Simulation summary

## RuAsTe in No. 14
PET-OMat-S+D3(BJ) (machine-learned potential) results
mean lattice thermal conductivity at 300 K: 23.38 W/(m K)
mean lattice thermal conductivity at 300 K with a single isotope of each element: 25.21 W/(m K)

## Zr2N in No. 166
DFT-HSE06 results
calculated band gap: 0.00 eV

## FeTiF6 in No. 2, on the lattice of MnTiF6
DFT-PBEsol results
density of states within about 0.4 eV of the Fermi level: 0.497 states/eV per atom
largest spin moment on one atom: 3.638 μB

## GeF4 in No. 217
r2SCAN+rVV10 results
calculated smallest direct gap: 6.359 eV

## Mn3HgS2Te2 in No. 156
PET-OMat-S (machine-learned potential) results
remark: not the ground state
elastic constant C44: 10.27 GPa
Poisson's ratio (Hill average): 0.366
longitudinal speed of sound in a polycrystal: 3.314 km/s
transverse speed of sound in a polycrystal: 1.525 km/s
elastic Debye temperature: 168.9 K

## CaLaAu2As2 in No. 164
SevenNet-0 (machine-learned potential) results
energy of formation: -1.01 eV per atom

## ordered Cs0.5Rb0.5K2TeH in No. 139
r2SCAN0+SOC results
remark: doubtful: it includes the strain energy of another functional's geometry
energy of mixing from RbK2TeH and CsK2TeH in the P4/mmm structure: 0.082 meV/atom

## CaIr2SiGe in I4mm, +2% biaxial strain in the (100) plane, other dimensions held
DFT (LDA) results
density of states within about 0.2 eV of the Fermi level: 0.278 states/eV per atom
energy relative to the unstrained cell: 13.87 meV/atom
mean in-plane stress, positive in tension: 6.234 GPa

## ordered In0.75Al0.25As0.75Sb0.25 in No. 6
SOGGA results
energy of formation: -0.12 eV per atom

## Li3ClI2 in No. 44
mTASK results
hole mass (harmonic mean over directions): 1.250 m_e

## KSrNb2O6 in No. 123
DFT-r2SCAN results
volume: 13.0 Å³ per atom

## BaWSe4 in No. 141, +2% biaxial strain in the (001) plane, other dimensions held
DFT-r2SCAN results
mean electronic relative permittivity: 4.752
long-wavelength refractive index (mean over directions): 2.180

## CaPbTi2O6 in No. 38
DFT-HSE06 results
calculated band gap: 3.62 eV

## MAX-phase Nb2GaC, +0.8% biaxial strain in the (10-10) plane
r2SCAN+D3(BJ)-ATM results
volume: 14.5 Å³ per atom

## ordered CuGaSe0.5Te1.5 in No. 5, -3.6% biaxial strain in the (001) plane
PBEsol+D3(BJ) results
calculated smallest direct gap: 0.323 eV

## Hg7Se5Te2 in No. 160
DFT-r2SCAN results
lowest optical phonon at the zone centre (negative if imaginary): 12.40 cm⁻¹

## Zn6HfO8 in No. 225
HISS results
calculated band gap: 4.05 eV

## Al8P7As in R3m
DFT-r2SCAN results
volume: 20.8 Å³ per atom

## Tl3VSe3S in No. 160
DFT-HSE06 results
energy of formation: -0.63 eV per atom

## Sn2Ge2Se3Te in Pm, +4.5% uniaxial strain along [010]
DFT-HSE06 results
calculated band gap: 1.00 eV

## Be3ZnTe4 in No. 215
DFT-HSE06 results
calculated band gap: 2.72 eV

## In3Al2N2Sb3 in R3m
MACE-MPA-0 (machine-learned potential) results
elastic constant C44: 17.95 GPa
Poisson's ratio (Hill average): 0.371
longitudinal speed of sound in a polycrystal: 3.829 km/s
transverse speed of sound in a polycrystal: 1.736 km/s
elastic Debye temperature: 199.7 K

## Sr6ZrSe8 in No. 225
PET-OMAD-S (machine-learned potential) results
bulk modulus: 42 GPa

## Mg2PI in R3m
DFT-PBEsol results
remark: without LO-TO splitting
top optical phonon: 304 cm⁻¹